Calculated properties

Br1 I5 Ti2 [Amm2, No. 38] by rev-vdW-DF2+SOC => density of states within about 0.4 eV of the Fermi energy 0.907 states/eV per atom
BaSrNi2S6 [P-6m2], 1 + 1 superlattice by OFR2 => density of states within about 0.4 eV of the Fermi energy 0.434 states/eV per atom
Ba2 Pt1 Sr3 [Immm, No. 71] by DFT-PBEsol => density of states within about 0.4 eV of the Fermi energy 1.010 states/eV per atom
Ti [P6/mmm, No. 191] by r2SCAN-L => density of states within about 0.4 eV of the Fermi energy 1.127 states/eV per atom
Ga1 Li1 Rh1 Zn1 [P1̄, No. 2], (2,2) superlattice by DFT-PBEsol => density of states within about 0.4 eV of the Fermi energy 0.276 states/eV per atom
WIr5 [Cmmm] by DFT (LDA) => density of states within about 0.4 eV of the Fermi energy 0.665 states/eV per atom
Rh2Ag [P-3m1] by DFT (r2SCAN) => density of states within about 0.4 eV of the Fermi energy 1.217 states/eV per atom, modulus of rigidity (Hill average) 82.00 GPa, VRH Young's modulus 215.8 GPa, elastic tensor component C11 365.0 GPa, elastic tensor component C12 138.6 GPa, elastic tensor component C13 113.0 GPa
Co1 Pt2 W1 [Ama2, No. 40] by DFT-PBEsol => density of states within about 0.4 eV of the Fermi energy 0.805 states/eV per atom, spin polarization ratio near the Fermi energy -17.41 %, highest spin moment of any atom 0.672 Bohr magnetons
delta′-Ti2N [I41/amd] by r2SCAN+rVV10 => density of states within about 0.4 eV of the Fermi energy 0.459 states/eV per atom
Al1 Mo4 N2 Ru1 [P6̄m2, No. 187], (1,1) superlattice by SCAN => density of states within about 0.4 eV of the Fermi energy 0.644 states/eV per atom
Ge2 Mo3 W3 [R32, No. 155], (1,1) superlattice by r2SCAN-L => density of states within about 0.4 eV of the Fermi energy 0.484 states/eV per atom
paramontroseite VO2 [Pnma] by DFT (r2SCAN) => density of states within about 0.4 eV of the Fermi energy 0.414 states/eV per atom, spin polarization ratio near the Fermi energy 99.93 %, highest spin moment of any atom 0.920 Bohr magnetons
Co8 Mo1 Pt2 W1 [P4̄m2, No. 115], (1,1) superlattice by MVS (remark: doubtful) => density of states within about 0.4 eV of the Fermi energy 1.187 states/eV per atom, spin polarization ratio near the Fermi energy -58.20 %, highest spin moment of any atom 1.815 Bohr magnetons
Cu1 Rh1 Ta1 [I4mm, No. 107] by DFT (r2SCAN) => density of states within about 0.4 eV of the Fermi energy 0.647 states/eV per atom
TaNbMo8 [P4/n], 2 + 2 superlattice by DFT-PBEsol => density of states within about 0.4 eV of the Fermi energy 0.536 states/eV per atom
Nb10CuAg [Cmmm], 1 + 1 superlattice by mTASK => density of states within about 0.4 eV of the Fermi energy 0.884 states/eV per atom
B1 C1 Ga2 Hf4 [R3m, No. 160], (2,2) superlattice by DFT-PBEsol => density of states within about 0.4 eV of the Fermi energy 0.586 states/eV per atom
Bi2 In1 Sr1 [P4/mmm, No. 123] by HISS+SOC => density of states within about 0.4 eV of the Fermi energy 0.376 states/eV per atom
Ti3Ag3Pt2 [R-3m], 2 + 2 superlattice by mBEEF (remark: doubtful) => density of states within about 0.4 eV of the Fermi energy 0.909 states/eV per atom
TaNbCr3Co [P2/m], 1 + 1 superlattice by DFT (r2SCAN) => density of states within about 0.4 eV of the Fermi energy 0.886 states/eV per atom, spin polarization ratio near the Fermi energy -5.22 %, highest spin moment of any atom 1.444 Bohr magnetons
Al4 As1 Au3 Ba1 Sr1 [Pmm2, No. 25], (1,1) superlattice by TM => density of states within about 0.4 eV of the Fermi energy 0.475 states/eV per atom
NbRu2Al [P4/mmm] by hybrid DFT (HSE06) => density of states within about 0.4 eV of the Fermi energy 0.087 states/eV per atom
Cu3Au-type Ni₃Mn by DFT (LDA) => density of states within about 0.4 eV of the Fermi energy 1.217 states/eV per atom, spin polarization ratio near the Fermi energy 33.93 %, highest spin moment of any atom 2.696 Bohr magnetons; vs observed: ordered moment = 3.18 μB (Cu3Au type, ordered, for Mn, 298 K, neutron diffraction)
N1 Nb2 Zr1 [P4/nmm, No. 129] by DFT-PBEsol => density of states within about 0.4 eV of the Fermi energy 0.765 states/eV per atom
Cd1 Cu2 Ni2 Y2 Zn1 [Pm, No. 6], (1,1) superlattice by DFT (r2SCAN) => density of states within about 0.4 eV of the Fermi energy 0.560 states/eV per atom
Pd1 Se1 Te1 [P3̄m1, No. 164], (4,4) superlattice by r2SCAN+D3(BJ) => density of states within about 0.4 eV of the Fermi energy 0.416 states/eV per atom
Ag2 Au1 Sn1 [P3m1, No. 156] by WC => density of states within about 0.4 eV of the Fermi energy 0.323 states/eV per atom
Pt3 Ta2 Zn3 [Pmm2, No. 25], (1,1) superlattice by hybrid DFT (HSE06) => density of states within about 0.4 eV of the Fermi energy 0.422 states/eV per atom
Nb2Ir3Ru3 [P-6m2], 1 + 1 superlattice by LAK => density of states within about 0.4 eV of the Fermi energy 0.924 states/eV per atom
Ba2 Bi1 N6 Sc1 [P4/mmm, No. 123], (1,1) superlattice by HISS (remark: doubtful: the cells may be in different spin or electronic states, so their differences needn't come from the stated change) => density of states within about 0.4 eV of the Fermi energy 0.619 states/eV per atom
Co1 Ni1 Pt2 Ru2 V2 [Pmmm, No. 47], (1,1) superlattice by DFT (r2SCAN) => density of states within about 0.4 eV of the Fermi energy 0.846 states/eV per atom
TaTe2 [P-6m2] by HSEsol => density of states within about 0.4 eV of the Fermi energy 0.615 states/eV per atom